Ag1 Cu1 Ni1 Ta1 [I-4m2] by r²SCAN-L → electronic density of states near the Fermi level (within about 0.2 eV) 0.972 states/eV per atom, average Fermi velocity 1.975 10⁵ m/s